Computed values

Compound, Symmetry, Functional, Result
CoNi2Si, "P4/mmm, tetragonal", r²SCAN, mean Bader atomic volume of nickel 10.4 Å3; mean Bader atomic volume of cobalt 10.3 Å3; mean Bader atomic volume of silicon 10.7 Å3
Ba4GaBr3, P2/c, r²SCAN+rVV10, mean Bader atomic volume of barium 32.1 Å3; mean Bader atomic volume of gallium 53.0 Å3; mean Bader atomic volume of bromine 41.2 Å3
Bi4Mn2Nb4O23Sr4, "C2/m, monoclinic", r²SCAN+U, mean Bader atomic volume of strontium 15.5 Å3; mean Bader atomic volume of bismuth 19.1 Å3; mean Bader atomic volume of manganese 9.5 Å3; mean Bader atomic volume of niobium 8.9 Å3; mean Bader atomic volume of oxygen 13.2 Å3
C2H3K2O5P, "P2_1/c, monoclinic", r²SCAN+rVV10, mean Bader atomic volume of potassium 19.1 Å3; mean Bader atomic volume of hydrogen 4.2 Å3; mean Bader atomic volume of carbon 7.9 Å3; mean Bader atomic volume of phosphorus 3.5 Å3; mean Bader atomic volume of oxygen 17.1 Å3
RbYGeS3, P21/m, r²SCAN+rVV10, mean Bader atomic volume of rubidium 27.7 Å3; mean Bader atomic volume of yttrium 14.2 Å3; mean Bader atomic volume of germanium 17.9 Å3; mean Bader atomic volume of sulfur 33.1 Å3
CaPd2Sc, "P4/mmm, tetragonal", r²SCAN, mean Bader atomic volume of calcium 13.8 Å3; mean Bader atomic volume of scandium 10.8 Å3; mean Bader atomic volume of palladium 27.1 Å3
La2NiO6Ti, "P2_1/c, monoclinic", r²SCAN+U, mean Bader atomic volume of lanthanum 17.4 Å3; mean Bader atomic volume of nickel 8.5 Å3; mean Bader atomic volume of titanium 6.6 Å3; mean Bader atomic volume of oxygen 12.0 Å3
GaMg4Sn2, "P1, triclinic", r²SCAN, mean Bader atomic volume of magnesium 8.3 Å3; mean Bader atomic volume of gallium 40.6 Å3; mean Bader atomic volume of tin 44.0 Å3